| formula | symmetry | case | method | remark | result |
|---|---|---|---|---|---|
| β-Si₃N₄ | P6₃/m | Se_N defect, on the N site with 3 Si neighbours at a mean 1.74 Å, net spin 0 μB at charge +1 and 1 μB at charge 0, in a metastable form at charge 0 | HISS | one charge is never the lowest (negative U) | generalized coordinate change ΔQ, charge states +1/0 2.05 amu^½ Å; peak atomic displacement for the +1/0 charge-state pair 0.21 Å |
| monoclinic HfO₂ | P2₁/c | Mn_Hf defect, net spin 3 μB at charge 0 and 4 μB at charge -1 | HISS | - | generalized coordinate change ΔQ, charge states 0/-1 2.59 amu^½ Å; peak atomic displacement for the 0/-1 charge-state pair 0.25 Å |